First-principles data

| Compound | Symmetry | Method | Remark | Formation energy [eV atom⁻¹] | expt. |
|---|---|---|---|---|---|
| fluorite-type SnO2 | - | r2SCAN | doubtful: it includes the strain energy of another functional's geometry | -1.6 | SnO2 (tetragonal, P42/mnm): formation enthalpy -580.7 kJ/mol (298 K) |
| CoRuV4 | No. 123 | SevenNet-0 (machine-learned potential) | - | 0.2 | - |